crystal; symmetry; system; method; remark; result
free-standing HfO₂ slab (parent phase: polar orthorhombic Pca21, orientation: (111), cation layers: 5); -; c as polar axis, positive polar surface decorated with Cl⁻ and negative one with H⁺, areal density 1 per 45 Å² each; r2SCAN+rVV10; not checked against measurements; "effective coordination number CN_eff for cation plane 1, starting from the surface with positive polarization charge 6.0; effective coordination number CN_eff for cation plane 2, starting from the surface with positive polarization charge 6.8; effective coordination number CN_eff for cation plane 3, starting from the surface with positive polarization charge 6.8; effective coordination number CN_eff for cation plane 4, starting from the surface with positive polarization charge 6.8; effective coordination number CN_eff for cation plane 5, starting from the surface with positive polarization charge 5.9"
ZrO₂:Mg (Pca2₁, 9.38% cation-site substitution, 4.69% of O sites vacant for charge balance); -; fully relaxed, one Zr₂₉Mg₃O₆₁ special quasirandom structure (SQS), single-domain, x_1 along the long axis and x_3 along P, with P referenced to fluorite; PBEsol; "not checked against measurements; a more distorted form of the stress-free polar phase is lower"; "d31 2.6 pm/V; d32 -3.1 pm/V; d15 2.9 pm/V; d24 17.0 pm/V"
low-density amorphous form of SiO₂; -; one Ne atom, bottleneck geometry for a single cell: centre to nearest atom of the empty glass 2.93 Å, shortest guest–glass separation Ne···O 2.95 Å; transition-state theory on r2SCAN+rVV10; "not checked against measurements; the glass is a bond-switching model; may be far too high, as there is hardly a barrier; a lower path may be missing; the top is approximate, as no saddle converged; uncertain by an order of magnitude or more; a real film may be far more permeable"; "base-10 logarithm of the gas permeability of that cell in mol/(m·s·Pa) at 25 °C in the dilute limit -11.6; base-10 logarithm of the gas permeability of that cell in mol/(m·s·Pa) at 200 °C in the dilute limit -11.9; base-10 logarithm of the gas permeability of that cell in mol/(m·s·Pa) at 400 °C in the dilute limit -12.1; base-10 logarithm of the gas permeability of that cell in mol/(m·s·Pa) at 900 °C in the dilute limit -12.2"
diamond cubic elemental silicon; No. 227; substitutional As dopant paired with a substitutional C dopant, net spin moment: 1 μB for charge 0, 0 μB for charge -1; DD-r2SCAN; "the pair isn't bound at some charges; such values missed their lab check"; PL FWHM (0 K, hole capture, initial charge -1) 0.15 eV